Calculated properties

When ordered In0.75Ga0.25Sb0.5As0.5 (#38) is calculated with optPBE-vdW, the alloy formation enthalpy from the Amm2 parent compounds In3GaAs4 and In3GaSb4 is 2.281 meV/atom.